Computed values

Crystal, Symmetry, System, observed, Functional, Remark, net spin moment [μ_B/atom]
(001)-oriented orthorhombic Co1 Ir6 Ru5 surface, #71, 11.3 Å film, -, r2SCAN, -, 0.34
Fe2MnGeN, I4/mcm, "(100) surface, 5.1 Å film", -, vdW-DF2, not the ground state, 0.84
Cu1 Fe1 Pd2, -, "thin (100)-oriented layer, about 8 Å thick ({110} on the underlying tetragonal axes), with Zn for the outermost Cu", -, LDA, -, 0.91
(0001)-oriented rhombohedral Fe6 Ge4 Sc1 surface, #166, 13.1 Å film, -, PBEsol, not the ground state, 1.02
monoclinic CuC₄N₂H₄Cl₂, #12, "2D sheet, 1 layer", -, rVV10, -, 0.08
(001)-oriented cubic Ag1 Te8 V4 surface, #216, 10.9 Å film, -, HSE06, -, 0.54
Cr5Co, Cmmm, "(100) surface, 4.0 Å film", -, PBEsol, doubtful, 0.39
(101)-oriented tetragonal B2 Fe2 Gd1 surface, #139, 13.4 Å film, -, HSE06, -, 2.25
monoclinic I6 Mg2 V1, #12, "2D sheet, 1 layer", -, r2SCAN+rVV10, -, 0.33
orthorhombic Fe3 Pt3 V2, #21, -, -, PBEsol, doubtful, 0.66
Ca2FeReO6, P21/c, -, "saturation moment per atom 0.22 μB (double perovskite, 4.2 K, at 5 T)", PBEsol, doubtful, 0.30
(110)-oriented tetragonal Fe3 Mn2 Ni2 Pd3 surface, #99, 5.7 Å film, -, PBEsol, not the ground state, 1.95
trigonal manganese disulfide (MnS₂), #164, "2D sheet, 1 layer", -, HSE06, -, 1.00
tetragonal Al3 Mn1, #136, -, -, PBEsol, -, 0.25
(110)-oriented orthorhombic Ag1 Cr1 Se3 Sn1 surface, #63, 10.8 Å film, -, PBEsol, -, 0.50
(100)-oriented tetragonal Cl5 Ni1 Rb2 surface, #107, 7.0 Å film, -, PBEsol+SOC, -, 0.12